Simulation summary

We ran HSE06 on r²SCAN geometries on an O atom (bonded to 2 Ga and 1 Zn; 2.80 Å from the defect) at interstitial H (charge -1; as a hydroxyl; nearest metals Zn at 2.4 Å, Ga at 2.4 Å, Ga at 2.8 Å, Ga at 3.4 Å and Ga at 3.6 Å) in a-InGaZnO4 (cooling rate 270 K/ps) (remark: such values missed their lab check; a learned potential made the glass; metals trap two of the electrons, and in HSE06 such forms are almost never as stable as charge +1; includes a lasting rearrangement of the glass) and found that its ¹⁷O quadrupolar coupling constant C_Q is 5.02 MHz.